Computed values

r2SCAN run on LuCoC (P21/c) finished: compression modulus = 104 GPa
r2SCAN+rVV10 run on AuBiO5S (P-1) finished: computed E_gap = 2.40 eV
r2SCAN run on ZrTiO4 (Pca21) finished: volumetric mass density = 5.15 g/cm³, energy relative to the most stable decomposition products = 10 meV per atom, cohesive energy (E_coh) = 7.15 eV per atom [experiment: ZrTiO4 (orthorhombic, Pbcn): density = 5.15 g/cm³ (theoretical density from unit cell)]
r2SCAN run on O6Re2Ru (P2_1/c) finished: volume per atom = 10.7 Å3/atom
the RPA on formation and cohesion (on r2SCAN's orbitals) run on Mo6S8Sn (R-3) (remark: from white Sn) finished: formation energy in the random phase approximation = -0.71 eV per atom
r2SCAN+U run on Fe4O40ScTa4Y15 (Pm) finished: magnetic moment per atom = 0.00 μ_B/atom
r2SCAN run on CoFe6GaRh2Ru2 (P2/m) finished: magnetic moment per atom = 1.96 μ_B/atom
r2SCAN+rVV10 run on ClSV (F-43m) finished: compression modulus = 45 GPa